At the HSE06 level, O vacancy with added N near the amorphous HfO₂/amorphous In₂O₃ interface (a-HfO₂ side of interface 1, d = 0.0 Å) (remark: one site in one model; shallow levels aren't counted; includes a wider rearrangement of the stack) shows a stable charge state at the VBM of amorphous In₂O₃ of 4 e and a stable charge state with the Fermi level at the conduction band minimum of a-In₂O₃ of -1 e.